Simulation summary

Within r²SCAN, the (010) face of NaYSe2O6 (space group Pna21, no. 33) is found to have a surface energy of 0.41 J/m².
Within r²SCAN+rVV10, lithium lanthanum titanium oxide (LiLa3Ti4O12) (space group Cm, no. 8) (remark: the magnetic order is undecided) is found to have a largest atomic moment of 0.32 μB, a magnetisation of 0.00 T, a size of the spin polarisation at Fermi level of 0.00 % and a lead of parallel spins over the best other order of -1 meV per magnetic atom.
Within r²SCAN, thallium lead zirconium selenide (Tl2PbZrSe4) (space group C2/c, no. 15) is found to have a net moment of 0.00 μB per atom.
yttrium zirconium nitride (Y4ZrN5) (space group C2/m, no. 12) (spin-orbit: if heavy) was studied in r²SCAN with the coupling to phonons, where its Sommerfeld coefficient γ in r2SCAN, with any correction for spin-orbit coupling equals 4.32 mJ/(mol K²).